{"compound": "freestanding Hf0.5Zr0.5O2 membrane with (001) faces and 6 cation layers, derived from the tetragonal P42/nmc polymorph", "system": "indices defined for lattice constants 3.6, 3.6, 5.2 Å, hafnium and zirconium occupying alternate planes, double-sided adsorption with 2 HCl per side in a 26 Å² cell", "method": "r2SCAN+rVV10", "remark": "not checked against measurements; sensitive to the arrangement of H", "unsigned vacuum potential jump ΔV_vac between opposite faces [eV]": 0.00, "change in ionization potential relative to the bare film (from the bulk VBM, averaged over both surfaces) [eV]": 1.00}
{"compound": "unsupported w-ZnO(11-20) film (P6_3mc, 10 cation layers)", "system": "HF coverage of 1 per 29 Å² on each side", "method": "LDA on r2SCAN+rVV10 geometries", "remark": "not checked against measurements; sensitive to the arrangement of H", "unsigned vacuum potential jump ΔV_vac between opposite faces [eV]": 0.01}
{"compound": "vacuum-separated HfO2 (111) slab containing 5 cation planes and constructed from the nonpolar orthorhombic structure (space group Pbcn)", "system": "orientation given for a 4.9 × 5.7 × 5.2 Å bulk cell, each surface carrying 4 adsorbed H2O per 48 Å²", "method": "PBEsol on r2SCAN+rVV10 geometries", "remark": "not checked against measurements; some molecules are loosely bound and turn easily; sensitive to the arrangement of H", "unsigned vacuum potential jump ΔV_vac between opposite faces [eV]": 0.43}
{"compound": "4-cation-layer rutile (P42/mnm) TiO2(110) slab in vacuum", "system": "cell: 2×1, cell area: 38 Å², NH3 uptake: 2 per face per cell", "method": "r2SCAN on r2SCAN+rVV10 geometries", "remark": "not checked against measurements; sensitive to the arrangement of H", "unsigned vacuum potential jump ΔV_vac between opposite faces [eV]": 0.00}
{"compound": "freestanding ZrO2 membrane with (112) faces and 8 cation layers, derived from the tetragonal P42/nmc polymorph", "system": "orientation given for a 3.6 × 3.6 × 5.2 Å bulk cell, each surface carrying 2 adsorbed H2O per 37 Å²", "method": "r2SCAN+rVV10", "remark": "not checked against measurements; it may have no barrier to the lower form; sensitive to the arrangement of H; only metastable", "unsigned vacuum potential jump ΔV_vac between opposite faces [eV]": 0.00, "change in ionization potential relative to the bare film (from the bulk VBM, averaged over both surfaces) [eV]": 0.72}
{"compound": "free-standing (01-12)-cut membrane of corundum-structured Ga2O3 (R-3c) comprising 8 cationic layers", "system": "orientation given for a 5.0 × 5.0 × 13.4 Å bulk cell, each surface carrying 1 adsorbed H2O per 27 Å²", "method": "LDA on r2SCAN+rVV10 geometries", "remark": "not checked against measurements; sensitive to the arrangement of H", "unsigned vacuum potential jump ΔV_vac between opposite faces [eV]": 0.00}
{"compound": "free-standing fluorite (Fm-3m) CeO2(110) slab with 8 cation layers", "system": "H2O coverage of 6 per 42 Å² on each side", "method": "PBEsol on r2SCAN+rVV10 geometries", "remark": "not checked against measurements; some molecules are loosely bound and turn easily; sensitive to the arrangement of H", "unsigned vacuum potential jump ΔV_vac between opposite faces [eV]": 0.00}
{"compound": "free-standing (01-12)-cut membrane of corundum-structured Al2O3 (R-3c) comprising 8 cationic layers", "system": "orientation given for a 4.8 × 4.8 × 13.0 Å bulk cell, each surface carrying 2 adsorbed H2O per 24 Å²", "method": "r2SCAN+rVV10", "remark": "not checked against measurements; sensitive to the arrangement of H", "unsigned vacuum potential jump ΔV_vac between opposite faces [eV]": 0.01, "change in ionization potential relative to the bare film (from the bulk VBM, averaged over both surfaces) [eV]": -0.51}